Compound; Symmetry; Case; Functional; Remark; Result
NbSn2S5Se; P3m1; -2.25% uniaxial strain along [11-20]; r²SCAN+rVV10; -; "lattice parameter along the a axis 3.586 Å; c lattice constant 18.04 Å; density 4.775 g/cm3; average nearest-neighbor distance ⟨d_NN⟩ 2.537 Å; d_min(S–first shell) 2.498 Å; longest S–neighbour distance in the first coordination sphere 2.565 Å"
C2N2Te4; P2_1/c, No. 14; -; rVV10; -; average distance from the Te site to its first coordination shell 2.556 Å
ScMnFe2C; P4/mmm, No. 123; -; GGA-PBEsol; -; volume 11.2 Å³/atom
C7H5NO5; P-1; +0.75% biaxial strain in the (001) plane; N12; doubtful; directional harmonic mean hole mass ⟨1/m_h*⟩⁻¹ 3.944 m_e
CsCu2P; I4_1/amd, No. 141; -; r2SCAN meta-GGA; -; formation energy per atom -0.22 eV atom⁻¹
TaMoRu2Ni2Si6; Cm, No. 8; uniaxially strained by +3% along [001]; GGA-PBEsol; -; volume 14.8 Å³/atom
ZrSnPtS6; P3m1, No. 156; -; r²SCAN+rVV10; -; theoretical E_g (direct) 1.484 eV
Nb2TiGeC4; P3m1, No. 156; -; r2SCAN meta-GGA; -; formation energy per atom -0.01 eV atom⁻¹
InCoF6; R-3, No. 148; -; PET-OMat-S (machine-learned potential); without LO-TO splitting; highest-frequency Γ mode without LO–TO splitting 476 cm-1
PtAu5; P-62m; -; MACE-MPA-0 (machine-learned potential); -; volume 17.6 Å³/atom
Nb2C; P-3m1; -1% biaxial strain in the (11-20) plane; MACE-MPA-0 (machine-learned potential); -; volume 13.9 Å³/atom
BaCaTe2; P4/mmm; -; RPA@r²SCAN; -; formation energy per atom -1.91 eV atom⁻¹